Computed values

crystal  symmetry  case  functional  remark  result
MgO  Fm-3m  recoiling Mg atom, bonded to 6 O, 184-atom cell at 0 K, kicked about 3° off [111], 52° from pointing at a bonded neighbour, on a line that passes 0.2 Å from the O atom 3.6 Å ahead, one trajectory after a recoil of 67.5 eV  r²SCAN molecular dynamics  -  displacement of the primary knock-on atom from its lattice site at 34.33 fs 3.22 Å; displacement of the primary knock-on atom from its lattice site at 50.86 fs 3.09 Å; displacement of the primary knock-on atom from its lattice site at 77.13 fs 2.30 Å; displacement of the primary knock-on atom from its lattice site at 114.33 fs 0.06 Å; displacement of the primary knock-on atom from its lattice site at 171.17 fs 0.27 Å; displacement of the primary knock-on atom from its lattice site at 256.66 fs 0.35 Å
AlN (aluminium nitride)  P6<sub>3</sub>mc  primary knock-on nitrogen atom, wurtzite, coordinated by 4 Al, 192-atom supercell at 0 K, recoil direction about 3° from [0001] and 69° from the direction to a bonded neighbor, impact parameter 0.2 Å with the Al atom 3.1 Å ahead, single trajectory at a recoil energy of 74 eV  r²SCAN molecular dynamics  -  displacement of the primary knock-on atom from its lattice site at 25.91 fs 2.27 Å; displacement of the primary knock-on atom from its lattice site at 38.98 fs 2.77 Å; displacement of the primary knock-on atom from its lattice site at 60.11 fs 3.32 Å; displacement of the primary knock-on atom from its lattice site at 86.79 fs 3.55 Å; displacement of the primary knock-on atom from its lattice site at 131.58 fs 3.58 Å; displacement of the primary knock-on atom from its lattice site at 195.49 fs 3.50 Å
Si (elemental silicon)  Fd-3m  primary knock-on silicon atom, one simulation of a primary knock-on atom with 4 bonds to silicon, 0 K cell of 144 atoms, launched with 22.6 eV roughly 3° off [-3-1-1] and 57° from head-on toward a bonded neighbor, launch line passing 0.2 Å from the silicon atom 4.5 Å ahead  r²SCAN molecular dynamics  -  displacement of the primary knock-on atom from its lattice site at 36.27 fs 3.14 Å; displacement of the primary knock-on atom from its lattice site at 54.68 fs 3.09 Å; displacement of the primary knock-on atom from its lattice site at 81.8 fs 3.02 Å
HfO2  -  recoiling O atom, monoclinic baddeleyite structure, axes a < b < c, β = 99°, bonded to 4 Hf, 192-atom cell at 0 K, kicked along [0.99 -1 -0.94], 71° from pointing at a bonded neighbour, on a line that passes 0.1 Å from the O atom 3.6 Å ahead, one trajectory after a recoil of 14.3 eV  r²SCAN molecular dynamics  may be off, as a trajectory didn't conserve energy well  displacement of the primary knock-on atom from its lattice site at 313.74 fs 3.16 Å; displacement of the primary knock-on atom from its lattice site at 467.49 fs 3.57 Å; displacement of the primary knock-on atom from its lattice site at 703.73 fs 3.68 Å
SiGe  F-43m  recoiling Si atom, bonded to 4 Ge, 144-atom cell at 0 K, kicked along [-1 -0.72 0.65], 11° from pointing at a bonded neighbour, on a line that passes 0.5 Å from the Ge atom 2.4 Å ahead, one trajectory after a recoil of 20.6 eV  r²SCAN molecular dynamics  -  displacement of the primary knock-on atom from its lattice site at 413.69 fs 1.88 Å; displacement of the primary knock-on atom from its lattice site at 621.56 fs 2.31 Å
Si<sub>3</sub>N<sub>4</sub> (trisilicon tetranitride)  -  primary knock-on nitrogen atom, beta-Si<sub>3</sub>N<sub>4</sub> lattice, 182 atoms, 0 K, site with 3 Si nearest neighbours and on no triad axis, [0.21 -0.78 0.57 1] knock-on at 27° to an outgoing bond vector, extrapolating to pass 0.8 Å from a Si site after 1.5 Å, single run at recoil energy 24.8 eV  r²SCAN molecular dynamics  -  displacement of the primary knock-on atom from its lattice site at 2.49 fs 0.45 Å; displacement of the primary knock-on atom from its lattice site at 3.91 fs 0.66 Å; displacement of the primary knock-on atom from its lattice site at 5.73 fs 0.85 Å; displacement of the primary knock-on atom from its lattice site at 7.79 fs 1.00 Å; displacement of the primary knock-on atom from its lattice site at 11.76 fs 1.28 Å; displacement of the primary knock-on atom from its lattice site at 17.49 fs 1.66 Å